Computed values

[r2SCAN+rVV10] amorphous GeSe2, reaction Ge-Se + NH3 → Ge-NH2 + H-Se of one molecule with one Ge-Se bond, at one 2.37 Å bond picked for a low transition state, with the attacked Ge bonded to 4 Se, and the leaving Se to 2 Ge at an angle of 101° to the bond (remark: this method missed its lab check on reaction energies; a learned potential made the glass): free energy of reaction (each gas at 1 bar, 25 °C) = 0.59 eV, free energy of reaction (each gas at 1 bar, 400 °C) = 1.11 eV, free energy of reaction (each gas at 1 bar, 900 °C) = 1.73 eV
[r2SCAN+rVV10] amorphous Si4O5N2, reaction Si-O + HBr → Si-Br + H-O of one molecule with one Si-O bond, at one 1.62 Å bond picked for a low transition state, with the attacked Si bonded to 2 O and 2 N, and the leaving O to 2 Si at an angle of 132° to the bond (remark: this method missed its lab check on reaction energies; a learned potential made the glass; the attacked bond doesn't fully break): free energy of reaction (each gas at 1 bar, 25 °C) = 0.74 eV, free energy of reaction (each gas at 1 bar, 400 °C) = 1.34 eV, free energy of reaction (each gas at 1 bar, 900 °C) = 2.10 eV
[r2SCAN+rVV10] La2Si2O7 in non-crystalline form, reaction La-O + HBr → La-Br + H-O of one molecule with one La-O bond, a single bond of length 2.4 Å selected for low TS energy, target La bound to 9 O, departing O bound to 1 Si plus 2 La at 103° and 134° from the bond (remark: this method missed its lab check on reaction energies; a learned potential made the glass; other bonds change too; the search is unsure in glasses with a metal; the molecule falls apart with no barrier; the attacked bond doesn't fully break): free energy of reaction (each gas at 1 bar, 25 °C) = -0.98 eV, free energy of reaction (each gas at 1 bar, 400 °C) = -0.39 eV, free energy of reaction (each gas at 1 bar, 900 °C) = 0.37 eV